DFT results

According to PBEsol, the point defect Zr_{La} (15-fold site) in AlLa3O (Cmcm, orthorhombic) (substituted fraction x = 1/18) has a density of states within about 0.4 eV of the Fermi energy of 0.845 states/eV per atom.
At the MS-B86bl level, the point defect Sn_{Al} (4-fold site) in Al5Ba5In (P-6m2, hexagonal) (substituted fraction x = 1/15) shows a density of states within about 0.4 eV of the Fermi energy of 0.614 states/eV per atom.
According to r2SCAN+D4, the point defect Ag_{Zn} in BaCaZn (P4/nmm, tetragonal) (substituted fraction x = 1/8) has a density of states within about 0.4 eV of the Fermi energy of 0.899 states/eV per atom.
According to r2SCAN+rVV10, a neutral Cu vacancy (site 3 of 3) in Ni4Cu3Al (Pmm2) (32-atom cell) has a density of states within about 0.4 eV of the Fermi energy of 0.771 states/eV per atom.
At the LDA level, Tl substituting for Al in UNi4Al (F-43m) (1 in 4) shows a density of states within about 0.4 eV of the Fermi energy of 1.641 states/eV per atom.
At the r2SCAN level, the point defect V_{Zr}^{×} (site 2 of 2) in MgPd12Zr3 (P4/mmm, tetragonal) (32-site supercell) shows a density of states within about 0.4 eV of the Fermi energy of 0.595 states/eV per atom.
At the optB88-vdW level, a neutral Ti vacancy (14-fold site) in Ti3InO (Cmcm) (30-atom cell) shows a density of states within about 0.4 eV of the Fermi energy of 0.754 states/eV per atom.
At the SG4 level, Ga substituting for Pt (site 4 of 4) in Pt9CuSn2 (P4/mmm) (1 in 18) shows a density of states within about 0.4 eV of the Fermi energy of 0.560 states/eV per atom.